Calculated properties

ordered Cs2AgAs0.5P0.5 [Amm2] | r2SCAN | formation energy from the elements -0.45 eV per atom
Ag5 Cu3 [I4mm] | r2SCAN+SOC (remark: doubtful: it includes the strain energy of another functional's geometry) | formation energy from the elements 0.09 eV per atom
Mn1 Pt1 S2 [R-3m], ferromagnetic order | RPA@PBEsol (remark: doubtful: it includes the strain energy of another functional's geometry) | formation energy from the elements -0.46 eV per atom
As1 Br1 Sr2 [R-3m] | SevenNet-l3i5 (machine-learned potential) | formation energy from the elements -1.63 eV per atom